Simulation summary

Ta₂WB₂ in P4/mbm, #127, (100)-oriented surface, 18.2 Å film; HSE; average DOS within approximately ±0.2 eV of the Fermi level 0.262 states/eV per atom
Cu₂GeSeTe₂ in Imm2, #44, (100)-oriented surface, 4.2 Å film; vdW-DF-C09; electron affinity (EA) 3.95 eV
Nb₄AsP₃ in Cm, #8, substitutional antimony impurity at the arsenic site (Sb_As) (site 1 of 2), 1 in 4; GGA-PBEsol (remark: doubtful: the average over energy may be far from the value at the Fermi level itself, and can even change the other way); average DOS within approximately ±0.4 eV of the Fermi level 0.286 states/eV per atom
ScCuGa2 in Cmcm; GGA-PBEsol; average DOS within approximately ±0.4 eV of the Fermi level 0.402 states/eV per atom